Simulation summary

CaP7 (P21/c)
functional: r2SCAN meta-GGA
C44: 26.5 GPa
C55: 39.3 GPa
C66: 32.8 GPa
C15: 7.8 GPa
C25: 8.2 GPa
C35: 4.1 GPa